Simulation summary

crystal  method  remark  0 K bond dissociation energy [eV]
gas-phase dissociation GaMe3(PH3) → GaMe2(PH3) + CH3  PBE0-D3(BJ)//ωB97X-D3(BJ)  not checked against measurements  3.09
gas-phase HfCl₄(OH₂) fragmentation yielding HfCl₄ and H₂O  PBE0-D3(BJ)//ωB97X-D3(BJ)  not checked against measurements  0.59
Cl atom loss from gaseous AlOCl₂ to form AlOCl  PBE0-D3(BJ)//ωB97X-D3(BJ)  not checked against measurements  3.37
H atom loss from gaseous SiH₂Cl to form SiHCl  PBE0-D3(BJ)//ωB97X-D3(BJ)  not checked against measurements  2.58